Calculated properties

| formula | symmetry | method | remark | energy of mixing ΔE_mix (reference states: ZnTe and CdTe, both in space group F-43m) [meV/atom] |
|---|---|---|---|---|
| ZnCd3Te4 | #215 | r2SCAN | doubtful: it includes the strain energy of another functional's geometry | 7.788 |